Calculated properties

Compound  System  Theory  Remark  Result
a-Al2O3 at 7.2 OH nm⁻² with surface-bound O-Co(C5H5)* from the CoCp2 + O-H* ligand-exchange step with cyclopentadiene elimination  reaction Co(C5H5)* + H2 → CoH(C5H5)* + H* (with that H on an atom that held the fragment), at a gas pressure of 10 Pa, in a 1.11 nm² simulation cell  transition-state theory on optB88-vdW//r²SCAN+rVV10  not checked against measurements; includes a rearrangement of the surface; its electronic state is in doubt; one patch of a glass that a learned potential made; the precursor's own reaction is doubtful; the product can fall back, so it assumes a further step that takes 1 s; the product is barely a minimum; the reference surface isn't in its lowest form; the slab has a lower form; with estimated vibrations  log10(net TOF / s⁻¹) at 150 °C, without competing reactions -16.3; log10(net TOF / s⁻¹) at 250 °C, without competing reactions -15.5; log10(net TOF / s⁻¹) at 350 °C, without competing reactions -15.0; log10(net TOF / s⁻¹) at 450 °C, without competing reactions -14.6
clean Ru(0001)  reaction HfCp2Me2 → C12H15Hf* + H* (by C-H scission; HfCp2Me2 = bis(cyclopentadienyl)dimethylhafnium) at a full inhibitor layer of acetic acid (bound by AcOH → C2H3O2* + ½ H2; 7.6 per nm²), in-plane cell area 1.57 nm²  r²SCAN+rVV10  not checked against measurements; a surface atom is drawn up, over an unknown barrier; from a constrained structure, not a true saddle; the inhibitors move aside, over an unknown barrier  energy of the transition state with respect to the separated reactants 5.68 eV; surface reaction barrier starting from the adsorbed state 6.15 eV; shift of the transition-state energy by the inhibitor, inhibited less uninhibited surface, each at its best site 7.07 eV
bare W(110)  reaction MoO2Cl2 → MoO2Cl* + Cl* at a full inhibitor layer of aniline (bound by aniline → C6H6N* + ½ H2; 2.7 per nm²), less one molecule per cell,, 1.48 nm² cell  r²SCAN+rVV10  -  dTS(Mo–Cl), reacting atoms 3.34 Å; dTS(Mo–W), reacting atoms 2.84 Å; dTS(Cl–W), reacting atoms 2.62 Å
clean Cu(111)  reaction C4H11O3Si* + H2 → Si(nBu)(OH)3 + H* at a full inhibitor layer of butyltrihydroxysilane (bound by Si(nBu)(OH)3 → SiC4H11O3* + ½ H2; 5.4 per nm²), in-plane cell area 1.48 nm²  rev-vdW-DF2//r²SCAN+rVV10  r2SCAN+rVV10 missed its lab check on layers' densities and losses; the reference surface relaxed to a lower form; the saddle may be that of another motion; the top comes before the co-reactant splits  energy of the transition state with respect to the separated reactants 1.24 eV; largest barrier from a minimum on the path itself 1.09 eV
α-cristobalite SiO2(101) with 4.9 OCH3 per nm²  reaction OMe* + MoOCl4 → Cl* + MoOCl3(OMe), 1.63 nm² cell, gas at 10 Pa  transition-state theory on ωB97M-V//r²SCAN+rVV10  r2SCAN+rVV10 missed its lab check on sticking probabilities  Arrhenius activation energy referenced to the adsorbed state at 250 °C 1.47 eV; log10 of the forward rate constant from the adsorbed state (s⁻¹) at 250 °C -2.4; decadic logarithm of the reverse reaction rate constant, k in s⁻¹, at 250 °C 1.1; log10 of the reactive uptake coefficient at 250 °C -13.0
a-HfO2 with a surface OH coverage of 6.7 per nm²  reaction O-H* + Hf(NMe2)4 → O-Hf(NMe2)3* + HNMe2 (Hf(NMe2)4 = tetrakis(dimethylamido)hafnium) at a full inhibitor layer of 1-octanethiol (bound by OctSH + OH* → C8H17S* + H2O; 4.2 per nm²), less one molecule per cell,, in-plane cell area 1.19 nm²  r²SCAN+rVV10  not checked against measurements; a surface atom is drawn up, over an unknown barrier; one patch of a glass that a learned potential made  reaction energy with the products still adsorbed, referenced to the separated reactants 0.37 eV
Si0.5Ge0.5(100)-(2×1), with one H on each dimer atom  reaction MoO2Cl2 → MoO2Cl2* (in which the surface's Ge-Si bond parts), 1.22 nm² cell  optB88-vdW//r²SCAN+rVV10  not checked against measurements; a structure isn't fully relaxed; one random arrangement of the alloy  annealed-surface reaction energy, separated reactants to adsorbed products -1.13 eV
pristine (100) surface of TiN  reaction [C3H4F3S]* + Ru(tmm)(CO)3 → [C3H4F3S]Ru(tmm)(CO)2* + CO (Ru(tmm)(CO)3 = tricarbonyl(trimethylenemethane)ruthenium) at a full inhibitor layer of CF3C2H4SH (bound by CF3C2H4SH → C3H4SF3* + ½ H2; 5.6 per nm²), at a gas pressure of 10 Pa, in a 1.78 nm² simulation cell  transition-state theory on r²SCAN+rVV10  not checked against measurements; from a constrained structure, not a true saddle; with estimated vibrations  Arrhenius activation energy referenced to the adsorbed state at 250 °C 7.95 eV; log10 A (s⁻¹), reaction from the adsorbed state, 250 °C 11.3; log10 of the forward rate constant from the adsorbed state (s⁻¹) at 250 °C -65.3; log10 of the reactive uptake coefficient at 250 °C -81.0
amorphous MoO3 with 4.1 × 10¹⁴ OH/cm² (model of Mo native oxide)  reaction O-H* + MoO2Cl2 → O-MoO2Cl* + HCl at a full inhibitor layer of pyridine (bound by pyridine → C5H4N* + H*; 2.0 per nm²), at a gas pressure of 10 Pa, in a 1.46 nm² simulation cell  transition-state theory on r²SCAN+rVV10  not checked against measurements; from a constrained structure, not a true saddle; one patch of a glass that a learned potential made; with estimated vibrations  decadic logarithm of the reverse reaction rate constant, k in s⁻¹, at 400 °C 12.8; log10 of the reactive uptake coefficient at 400 °C -0.1
4H-SiC(0001), with one H on each top Si atom  reaction Si-H* + Hf(NEtMe)4 → Si-NEtMe* + HfH(NEtMe)3 (Hf(NEtMe)4 = tetrakis(ethylmethylamido)hafnium), 1.56 nm² cell  rev-vdW-DF2//r²SCAN+rVV10  not checked against measurements; on the hexagonally stacked one of this polytype's two terraces  reaction energy from the separated reactants to the separated products 0.86 eV
NH2/NH-terminated amorphous Si3N4 (4.3 NH2/nm², 4.3 NH/nm²)  tetrakis(dimethylamido)hafnium adsorbed on a full inhibitor layer of phenol (bound by phenol → C6H5O* + H*; 1.7 per nm²), less one molecule per cell,, at a gas pressure of 10 Pa, in a 1.16 nm² simulation cell  transition-state theory on r²SCAN+rVV10  not checked against measurements; one patch of a glass that a learned potential made; the slab has a lower form; with estimated vibrations  log10 θ_mol,eq (fractional, non-reactive) at 250 °C -8.1
Si(100)-2×1:H, with a single H on every dimer atom  reaction Ru(acac)2(CO)2 → RuC12H14O6* (in which the surface's Si-Si bond parts; Ru(acac)2(CO)2 = bis(acetylacetonato)dicarbonylruthenium), at a gas pressure of 10 Pa, in a 2.36 nm² simulation cell  transition-state theory on optB88-vdW//r²SCAN+rVV10  r2SCAN+rVV10 missed its lab check on sticking probabilities; with estimated vibrations  log10 of the forward rate constant from the adsorbed state (s⁻¹) at 250 °C -7.6
(110) face of molybdenum with a half monolayer of atomic oxygen adsorbed in threefold hollow positions (2×1 periodicity)  reaction MoO2Cl2 → MoO2Cl* + Cl*, in-plane cell area 1.12 nm²  r²SCAN+rVV10  not checked against measurements; other bonds change too; the path was followed in a higher electronic state  reaction energy with the products still adsorbed, referenced to the separated reactants -2.76 eV
bare TiSi2 (C54) (001)  H2O adsorbed on a full inhibitor layer of butanethiol (bound by BuSH → C4H9S* + H*; 5.1 per nm²), in-plane cell area 1.57 nm²  optB88-vdW//r²SCAN+rVV10  r2SCAN+rVV10 missed its lab check on layers' densities and losses; the slab has a lower form  molecular adsorption energy (negative if bound) -0.23 eV